formula & system & theory & remark & result \\
\hline
amorphous In-Ga-Zn-O (In:Ga:Zn = 4:1:1) & O atom (bonded to 2 In and 2 Zn; 3.08 Å from the defect) at interstitial H (charge -1; as a hydroxyl; nearest metals Zn at 2.3 Å, In at 2.6 Å, In at 2.6 Å, Zn at 2.9 Å and In at 3.0 Å) & LAK on r2SCAN geometries & such values missed their lab check; a learned potential made the glass; it may ionize in a larger cell; metals trap two of the electrons, and in HSE06 such forms are almost never as stable as charge +1 & quadrupole coupling C_Q of ¹⁷O -2.84 MHz \\
amorphous In-Ga-Zn-O (In:Ga:Zn = 3:2:1) & O atom (bonded to 3 In and 1 Ga at 1.89 to 2.36 Å), pristine structure from quench run 5 & HSE06 on r2SCAN geometries & such values missed their lab check; a learned potential made the glass & quadrupole coupling C_Q of ¹⁷O 3.34 MHz \\
non-crystalline Ga-Zn oxide of metal composition Ga:Zn = 1:1 & O atom (bonded to 1 Ga and 3 Zn at 1.93 to 2.16 Å), pristine structure from quench run 8 & r2SCAN meta-GGA & such values missed their lab check; a learned potential made the glass & quadrupole coupling C_Q of ¹⁷O 4.40 MHz; field-gradient asymmetry η 0.51 \\
amorphous In-Ga-Zn oxide (In:Ga:Zn = 2:1:3) & O atom (bonded to 1 In, 1 Ga and 1 Zn; to 1 In, 1 Ga and 2 Zn without the defect; 3.43 Å from the defect) at interstitial H (charge +1; as a hydroxyl; nearest metals Zn at 2.4 Å, Zn at 2.5 Å, Zn at 2.6 Å, Ga at 2.9 Å and Zn at 3.2 Å) & r2SCAN meta-GGA & such values missed their lab check; a learned potential made the glass; includes a lasting rearrangement of the glass & quadrupole coupling C_Q of ¹⁷O 4.49 MHz; field-gradient asymmetry η 0.11 \\
amorphous In-Ga-Zn-O (In:Ga:Zn = 1:4:1) & O atom (bonded to 3 Ga at 1.87 to 1.89 Å), pristine structure from quench run 5 & r2SCAN meta-GGA & such values missed their lab check; a learned potential made the glass & quadrupole coupling C_Q of ¹⁷O 5.95 MHz; field-gradient asymmetry η 0.35 \\
amorphous In-Zn oxide (In:Zn = 5:1) & O atom (bonded to 3 In; 3.26 Å from the defect) at an O vacancy holding one H (charge +1; as H on metal; the missing O was bonded to 3 In; nearest metals In at 2.0 Å, In at 2.3 Å, In at 2.3 Å, Zn at 3.0 Å and In at 3.4 Å) & HSE06 on r2SCAN geometries & such values missed their lab check; a learned potential made the glass & quadrupole coupling C_Q of ¹⁷O 4.97 MHz \\
non-crystalline In-Zn oxide of metal composition In:Zn = 2:1 & O atom (bonded to 3 In and 1 Zn; 3.33 Å from the defect) at an O vacancy with one H 3.8 Å away (charge -1; as H on metal; the missing O was bonded to 3 In and 1 Zn; the metals nearest to the vacant site are Zn at 1.8 Å, In at 1.8 Å, In at 2.2 Å, Zn at 2.9 Å and In at 3.2 Å) & LAK on r2SCAN geometries & such values missed their lab check; a learned potential made the glass; it may ionize in a larger cell; metals trap two of the electrons, and in HSE06 such forms are almost never as stable as charge +1 & quadrupole coupling C_Q of ¹⁷O 2.24 MHz \\
amorphous In-Ga-Zn oxide (In:Ga:Zn = 1:3:6) & O atom (bonded to 2 Ga and 1 Zn; 3.35 Å from the defect) at an O vacancy holding one H (charge -1; as H on metal; the missing O was bonded to 1 Ga and 3 Zn; nearest metals Zn at 1.5 Å, Ga at 1.7 Å, Zn at 2.0 Å, Zn at 2.3 Å and Ga at 3.5 Å) & r2SCAN meta-GGA & such values missed their lab check; a learned potential made the glass; metals trap two of the electrons, and in HSE06 such forms are almost never as stable as charge +1 & quadrupole coupling C_Q of ¹⁷O 5.67 MHz; field-gradient asymmetry η 0.29 \\
amorphous In$_{2}$O$_{3}$ & O atom (neighbours In at 2.11 Å (which has 5 O), In at 2.14 Å (6 O), In at 2.18 Å (5 O); 3.76 Å from the defect) at an O vacancy with one H 2.5 Å away (charge -1; as H on metal; the missing O was bonded to 3 In; the metals nearest to the vacant site are In at 1.7 Å, In at 2.0 Å, In at 2.5 Å, In at 3.3 Å and In at 4.0 Å) & HSE06 on r2SCAN geometries & such values missed their lab check; a learned potential made the glass; it may ionize in a larger cell; metals trap two of the electrons, and in HSE06 such forms are almost never as stable as charge +1 & quadrupole coupling C_Q of ¹⁷O 5.12 MHz; field-gradient asymmetry η 0.54 \\
non-crystalline Ga-Zn oxide of metal composition Ga:Zn = 2:1 & O atom (bonded to 3 Ga; 3.65 Å from the defect) at interstitial H (charge -1; as H on metal; nearest metals Ga at 1.7 Å, Zn at 1.8 Å, Ga at 2.2 Å, Zn at 3.0 Å and Ga at 3.1 Å) & HSE06 on r2SCAN geometries & such values missed their lab check; a learned potential made the glass; usually not the lowest form at this charge; the sign means little, as η is near 1 & quadrupole coupling C_Q of ¹⁷O 4.24 MHz \\
amorphous In-Ga oxide (In:Ga = 2:1) & O atom (bonded to 2 In and 1 Ga at 1.86 to 2.15 Å), defect-free, quenched sample 5 & HSE06 on r2SCAN geometries & such values missed their lab check; a learned potential made the glass & quadrupole coupling C_Q of ¹⁷O 5.57 MHz \\
non-crystalline In-Ga oxide of metal composition In:Ga = 3:1 & O atom (bonded to 2 In and 1 Ga; 2.44 Å from the defect) (the higher in coupling of 2 such) at interstitial H (charge -1; as H on metal; nearest metals In at 2.0 Å, In at 2.1 Å, In at 2.1 Å, In at 2.4 Å and In at 4.0 Å) & LAK on r2SCAN geometries & such values missed their lab check; a learned potential made the glass; usually not the lowest form at this charge & quadrupole coupling C_Q of ¹⁷O 4.49 MHz \\